Computed values

A neutral I vacancy (next to 3 Mg) in a sheet of CaMg2I6 (27-atom cell) was studied in DFT-HSE06, where its calculated widest gap near the Fermi level equals 2.750 eV, its calculated gap between filled and empty levels equals 1.146 eV, its net spin moment of the cell equals 1 μB and its largest spin moment on one atom equals 0.048 μB. Within DFT-PBE, bismuth at a substitutional site in S (sulphur) [P3₂21] (site fraction 1/27) is found to have a calculated widest gap near the Fermi level of 0.842 eV and a calculated gap between filled and empty levels of 0.629 eV. In the lab, undoped S (Fddd) shows a band gap of 2.65 eV (direct). Within HSE06@PBE, a neutral S vacancy (site 3 of 4) in MgZn4S4Se [Cm] (30-atom cell) is found to have a calculated widest gap near the Fermi level of 2.546 eV and a calculated gap between filled and empty levels of 2.546 eV. Ge substituting for B in NaMgBO3 [C2/c] (1 in 6) was studied in PBE+D3, where its calculated widest gap near the Fermi level equals 1.899 eV and its calculated gap between filled and empty levels equals 0.890 eV. Within DFT-PBEsol, neutral silicon on the indium site in In₂GeSiO₇ [Cm] (supercell size: 33 atoms) is found to have a calculated widest gap near the Fermi level of 2.080 eV and a calculated gap between filled and empty levels of 0.000 eV. Within DFT-PBE, substitutional magnesium on the gold site in K₃Au₃Sb₂ [R3̄m] (site fraction 1/12) is found to have a calculated widest gap near the Fermi level of 0.939 eV and a calculated gap between filled and empty levels of 0.000 eV. Within HSE06@PBE, MgSO4 [Cmcm] is found to have a calculated widest gap near the Fermi level of 7.904 eV and a calculated gap between filled and empty levels of 7.904 eV. A neutral aluminum-site vacancy in AlSb (aluminum antimonide) [P3m1] (biaxial ε∥ = +2.25% on (0001), 36 atoms/cell) was studied in DFT (LDA), where its calculated widest gap near the Fermi level equals 0.471 eV and its calculated gap between filled and empty levels equals 0.000 eV. Experimentally, undoped AlSb (phase not stated) has a band gap of 1.6 eV (indirect, conduction minimum at X). Within DFT-r2SCAN, substitutional zirconium on the titanium site in Zn₂TiO₄ (zinc orthotitanate) [P4₃22] (site fraction 1/4) is found to have a calculated widest gap near the Fermi level of 2.888 eV and a calculated gap between filled and empty levels of 2.888 eV. In experiments on undoped Zn2TiO4 (cubic inverse spinel, Fd-3m), the optical gap is 3.56 eV (direct Tauc plot, phase assigned within multiphase powder, diffuse reflectance Tauc plot). A neutral oxygen-site vacancy (next to 1 Al) in CdAl₂SnO₆ [P3̄m1] (supercell size: 30 atoms) was studied in DFT-r2SCAN, where its calculated widest gap near the Fermi level equals 0.749 eV and its calculated gap between filled and empty levels equals 0.749 eV. Within DFT-PBEsol, neutral indium on the aluminum site in ordered In₀.₅GaAl₀.₅O₃ [R3] (supercell size: 40 atoms) is found to have a calculated widest gap near the Fermi level of 2.522 eV and a calculated gap between filled and empty levels of 2.522 eV. Within DFT (LDA), substitutional magnesium on the sodium site (6-fold site) in Na₂FeO₄ (sodium ferrate) [Cmcm] (25% Mg doping) (remark: doubtful) is found to have a calculated widest gap near the Fermi level of 0.417 eV. Substitutional sulfur on the iodine site (4-fold site) in CsPbI₃ (caesium lead iodide) [I4/mcm] (16.7% S doping) was studied in WC, where its calculated widest gap near the Fermi level equals 1.060 eV and its calculated gap between filled and empty levels equals 0.000 eV. A neutral Ge interstitial in SnGe2O6 [C2] (36-atom cell) was studied in HSE06@PBE, where its calculated widest gap near the Fermi level equals 2.883 eV and its calculated gap between filled and empty levels equals 2.883 eV. Substitutional indium on the calcium site in ordered Sr₀.₅Ca₀.₅F₂ [R3̄m] (-1.5% (0001) biaxial strain ({111} of the parent cubic lattice), 1 out of 4 replaced) was studied in PBE0@PBE, where its calculated widest gap near the Fermi level equals 5.074 eV, its calculated gap between filled and empty levels equals 1.877 eV, its net spin moment of the cell equals 0.986 μB and its largest spin moment on one atom equals 0.340 μB. GaAlGeO5 [Pc] was studied in HSEsol, where its calculated widest gap near the Fermi level equals 4.596 eV and its calculated gap between filled and empty levels equals 4.596 eV.